Simulation summary

formula & symmetry & case & theory & HSE06 mean hole effective mass mh* [m_0] \\
\hline
monoclinic Ga2S3 & Cc & carriers: holes & HSE06 with spin-orbit coupling where it matters, averaged at 300 K, over all directions & 1.25 \\
CH3NH3TlGe2Cl6 & P1 & carriers: holes & HSE06 with spin-orbit coupling where it matters, averaged at 300 K, over all directions & 0.73 \\
Be2CdMgTe4 & I-42m & - & HSE06 with spin-orbit coupling where it matters, averaged at 300 K, over all directions & 0.41 \\
Be2SeTe & Pna21 & carriers: holes & HSE06 with spin-orbit coupling where it matters, averaged at 300 K, over all directions & 0.51 \\
Cu2MgSSe3Si & Pmn21 & carriers: holes & HSE06 with spin-orbit coupling where it matters, averaged at 300 K, over all directions & 0.88 \\
AlIn2Mg3P3Se3 & Pmn21 & carriers: holes & HSE06 with spin-orbit coupling where it matters, averaged at 300 K, over all directions & 0.50 \\
As3Be2PSi2 & C2 & - & HSE06 with spin-orbit coupling where it matters, averaged at 300 K, over all directions & 0.42 \\
cubic antiperovskite Mg3NSb & - & - & HSE06 with spin-orbit coupling where it matters, averaged at 300 K, over all directions & 0.34 \\
luzonite-type Ga3InN4 & - & - & HSE06 with spin-orbit coupling where it matters, averaged at 300 K, over all directions & 1.18 \\
Al2CdTe4 & I-42m & carriers: holes & HSE06 with spin-orbit coupling where it matters, averaged at 300 K, over all directions & 0.53 \\
Be2MgSe3 & Imm2 & - & HSE06 with spin-orbit coupling where it matters, averaged at 300 K, over all directions & 0.62 \\
aluminum selenide & Imm2 & - & HSE06 with spin-orbit coupling where it matters, averaged at 300 K, over all directions & 0.90 \\
Ba3HN2O2P & C2/c & carriers: holes & HSE06 with spin-orbit coupling where it matters, averaged at 300 K, over all directions & 2.59 \\
AgAl3AsPS2 & Pmc21 & carriers: holes & HSE06 with spin-orbit coupling where it matters, averaged at 300 K, over all directions & 0.61 \\
magnesium indium selenide & I-4 & - & HSE06 with spin-orbit coupling where it matters, averaged at 300 K, over all directions & 0.99 \\
AlC3NSi3 & Pmn21 & carriers: holes & HSE06 with spin-orbit coupling where it matters, averaged at 300 K & 0.69 \\